Calculated properties

The P_Ge defect in LaYGeSe [R3m] (1 of 7 replaced) was studied in DFT (r2SCAN), where its density of states N(E) averaged over approximately EF ± 0.4 eV equals 0.177 states/eV per atom.
Within hybrid DFT (HSE06), HfTa2WSi2 [Fmm2] is found to have a mean atomic volume of 16.1 Å^3/atom.
Within HSEsol, a freestanding sheet of NiO2 (nickel dioxide) is found to have an IP of 9.91 eV.
Within DFT (r2SCAN), GaNbO4 (gallium niobate) [P2/c] is found to have a theoretical direct gap Eg,dir of 3.718 eV.
The (010) surface of Sc2BiSbO8 [Cmmm] (10.4 Å film) was studied in LAK, where its E_vac − E_CBM equals 6.59 eV.
Within DFT (PBEsol), the neutral Ru_Sc defect (site 3 of 3) in Sc5TiRu6 [Cmmm] (36-atom cell, chemical potentials of the pure elements) is found to have an energy of formation of 1.31 eV.
Within DFT (r2SCAN), Sr2Si2S5O [I4/mmm] is found to have an E_form of -1.31 eV/atom.
The Cr_Ge defect in Ni2GeO4 (nickel germanate) [Fd-3m] (1 of 4 replaced) was studied in r2SCAN+rVV10, where its total magnetic moment per cell equals 18 μB and its maximum local spin moment equals 1.826 μB.
Within r2SCAN+D3(BJ)-ATM, La8As5S3 [R-3m] is found to have a mean atomic volume of 27.9 Å^3/atom.
ordered Sn0.5Ge0.5Bi2Te4 [P2/m] was studied in r2SCAN+rVV10, where its E_form equals -0.23 eV/atom.
The neutral V_Hf defect in HfCr2 [Fd-3m] (24-atom cell, Hf-rich growth conditions) was studied in DFT (PBEsol), where its energy of formation equals 5.63 eV.
Within r2SCAN-L, a (111)-oriented Na2PdH6 surface [Fm-3m] (t_film = 16.7 Å) (remark: doubtful: it includes the strain energy of another functional's geometry) is found to have a γ_surf of 0.21 J/m².
Within rev-vdW-DF2, ordered NbWS3.5Te0.5 [Cm] is found to have a density of states N(E) averaged over approximately EF ± 0.4 eV of 0.501 states/eV per atom.
The neutral V_Se defect in NbSn2S4Se2 [C2/m] (27-atom simulation cell) was studied in rVV10, where its density of states N(E) averaged over approximately EF ± 0.4 eV equals 0.316 states/eV per atom.
a (10-10)-oriented SrMgSe2 surface [R-3m] (t_film = 9.5 Å) was studied in HISS (remark: doubtful: it includes the strain energy of another functional's geometry), where its γ_surf equals 0.75 J/m².
Within DFT (r2SCAN), La5SnTe4 [I4/m] is found to have a density of states N(E) averaged over approximately EF ± 0.4 eV of 0.555 states/eV per atom.
Within MACE-MPA-0 (machine-learned potential), the (10-11) surface of geikielite (MgTiO3) [R-3] (12.5 Å film) is found to have a γ_surf of 1.21 J/m².
ordered AlP0.8Sb0.2 [Cm] was studied in DFT (r2SCAN), where its harmonic mean of the directional hole effective masses equals 0.352 m_0.
The neutral P_i defect in In2BPAs2 [Imm2] (30-atom simulation cell) was studied in DFT (r2SCAN), where its largest displacement magnitude among host-lattice atoms equals 1.005 Å.
Within DFT (LDA), MgZnGeO4 [Cm] is found to have a theoretical E_gap of 1.41 eV.
Within PET-OMat-S (machine-learned potential), the neutral Sn_Ge defect (site 1 of 2) in ordered Y4Ge2.5Sn0.5 [I-4] (28-atom cell, chemical potentials of the pure elements) is found to have an energy of formation of 0.42 eV.
Within revTPSS, a neutral Al-on-Ta antisite in Mg2TaAlB8 [P6/mmm] (48-atom cell, from the pure elements) (remark: doubtful: it includes the strain energy of another functional's geometry) is found to have an energy of formation of 2.32 eV.
Within r2SCAN+D3(BJ), the Al_In defect in InGa5S6 [P3m1] (1 of 4 replaced) is found to have a lattice parameter along the a axis of 3.620 Å, a lattice parameter c of 23.44 Å, an average distance from the dopant site to its 4 nearest neighbors of 2.336 Å and a lattice volume change on a per-atom basis of -0.804 %.
Within N12, the Mg_Ta defect in γ′-TaCo3 (1 of 8 replaced) is found to have a substitution energy of 1.98 eV.